Simulation summary

Within r²SCAN with semicore states, a Zn atom (bonded to 4 O at 1.94 to 2.07 Å) in amorphous In-Ga-Zn oxide (In:Ga:Zn = 1:1:4) (defect-free, quenched sample 1) (remark: such values missed their lab check; a learned potential made the glass) is found to have a ⁶⁷Zn quadrupole coupling constant (C_Q) of -22.7 MHz.
Within DFT-HSE06, a Hf atom (bonded to 2 H at 1.92 to 2.00 Å and 6 O at 2.09 to 2.57 Å; bonded to the added H; 1.3 Å into the monoclinic HfO2 from the interface) at an O vacancy with added 2 H (charge -2; 1.2 Å into the monoclinic HfO2 from the interface) in a stack of monoclinic HfO2(001)/amorphous SiO2 stack (remark: one small model of the interface) is found to have a ground-state intrinsic atomic orbital (IAO) charge on the hafnium atom of 1.13 e.
A C atom (bonded to 3 H and Si; one of 3 alike) of intact adsorbed SiMe3Cl on bare α-Al2O3(0001) (coverage 0.73 per nm²) was studied in PBEsol ΔSCF on r²SCAN+rVV10 geometries (remark: not checked against measurements; at best metastable, as a reacted form is lower), where its ΔBE(C 1s) vs. C bonded to 3 H and 1 Si in Me3SiCl(g) equals -0.42 eV.
Within DFT-r2SCAN, an O atom (bonded to 3 Ga; 2.88 Å from the defect) at an O vacancy (charge +2; the missing O was bonded to 1 In and 2 Ga; nearest metals Ga at 2.3 Å, In at 2.3 Å, Ga at 2.8 Å, Ga at 3.2 Å and Ga at 3.2 Å) in amorphous mixed oxide of indium, gallium and zinc in the atomic proportions 1:3:2 (remark: such values missed their lab check; a learned potential made the glass) is found to have a ¹⁷O QCC (C_Q) of 4.98 MHz and a η (EFG) of 0.31.
Within PBEsol ΔSCF on r²SCAN+rVV10 geometries, a C atom (in CO; bonded to O, and to Ti of the surface) of the adsorbed product of the step Ru(dmbd)(CO)3 → Ru(dmbd)(CO)2* + CO* (dmbd = 2,3-dimethylbutadiene) on clean (100)-oriented TiN surface (coverage 0.86 per nm²) (remark: not checked against measurements; the product may have lower forms) is found to have a shift in carbon 1s binding energy, after adding the work function of the surface without adsorbates, from that of carbon bonded to oxygen and ruthenium in Ru(dmbd)(CO)3 vapor of -4.17 eV.
Within transition-state theory on rev-vdW-DF2//r²SCAN+rVV10, the etch step (*O)3Ge(OH) + HCl(g) → (*O)3GeCl + H2O(g) (HCl replacing OH; Ge in place of the reacting Si atom) on hydroxylated (101) face of α-cristobalite (SiO2) bearing 4.9 Q³ silanols per nm² (1.63 nm² cell) (remark: r2SCAN+rVV10 missed its lab check on barriers) is found to have a log10(r/s⁻¹) for barrier crossing per vacant site from the gas at 1 Torr and 25 °C of -1.5, a log10(r/s⁻¹) for barrier crossing per vacant site from the gas at 1 Torr and 250 °C of 0.0, a log10(r/s⁻¹) for barrier crossing per vacant site from the gas at 1 Torr and 600 °C of 0.9, a log10(k/s⁻¹) for barrier crossing from the adsorbed state at 25 °C of 3.1, a log10(k/s⁻¹) for barrier crossing from the adsorbed state at 250 °C of 6.9 and a log10(k/s⁻¹) for barrier crossing from the adsorbed state at 600 °C of 8.9.
Within r²SCAN+rVV10//rev-vdW-DF2, the reaction CH3NH* → CH3N* + H* on Ir(111) (remark: not checked against measurements) is found to have a reaction energy with each species adsorbed separately of -0.50 eV.
The reaction [C4H10N]H* + HfCp(NMe2)3 → [C4H10N]Hf(C5H5)(NMe2)2* + HNMe2 (HfCp(NMe2)3 = (cyclopentadienyl)tris(dimethylamido)hafnium) at a full inhibitor layer of butylamine (bound by BuNH2 → C4H11N*; 1.7 per nm²), less one molecule per cell, on amorphous Si3N4 film surface with NH2 and NH site densities of 4.3 and 4.3 nm⁻², respectively (1.16 nm² cell, gas at 10 Pa) was studied in transition-state theory on rev-vdW-DF2//r²SCAN+rVV10 (remark: not checked against measurements; its edge-sharing tetrahedra may be unusually reactive; one patch of a glass that a learned potential made; the slab has a lower form; with estimated vibrations), where its Ea(from adsorbed state, 250 °C) in the Arrhenius rate law equals 0.64 eV, its base-10 logarithm of the unimolecular rate constant from the adsorbed state in s⁻¹ at 250 °C equals 5.6 and its log10 of the reactive sticking coefficient at 250 °C equals -4.7.
the reaction Al(CH3CH(CH2)CH3)2* + Ti(CH3)Cl3* → Al(CH3CH(CH2)CH3)2Cl* + Ti(CH3)Cl2* on Al-terminated γ-TiAl(110) was studied in rev-vdW-DF2 (remark: this method missed its lab check; only an estimate, as no saddle converged), where its reaction barrier referenced to the separately adsorbed reactants equals 0.49 eV.
Within DFT-r2SCAN, nitrogen on the boron site in hexagonal BN (at the measured lattice, charge 0, atom: N with 3 N at 1.48 Å, part of the defect) is found to have a ground-state Bader charge of N of 0.00 e and a N Bader charge variation ΔQ with respect to the perfect lattice of 2.22 e.
Within ωB97M-V/SMD//B3LYP-D4 with 12 explicit outer waters and a learned potential's vibrations, the aqueous conversion of [Fe(OH)2(H2O)4] (octahedral, quintet) to [Fe(OH)2(H2O)2] (tetrahedral, quintet) (balanced by liquid water) (remark: not checked against measurements; unsure by about 10 kJ/mol) is found to have a ΔG° at 25 °C of 22.0 kJ/mol.
Within LAK on r²SCAN geometries, an H atom (of a hydroxyl; nearest O at 0.971 and 2.15 Å; its O has Zn at 2.03 Å (which has 4 O), Zn at 2.17 Å (3 O), In at 2.22 Å (6 O)) at interstitial H (charge -1; as a hydroxyl; nearest metals Zn at 2.3 Å, Zn at 2.4 Å, In at 2.5 Å, Zn at 2.8 Å and Zn at 3.1 Å) in amorphous mixed oxide of indium, gallium and zinc in the atomic proportions 1:1:2 (remark: such values missed their lab check, which had only other elements; a learned potential made the glass; metals trap two of the electrons, and in HSE06 such forms are almost never as stable as charge +1) is found to have a ²H quadrupole coupling constant C_Q of 0.286 MHz and a η (EFG) of 0.03.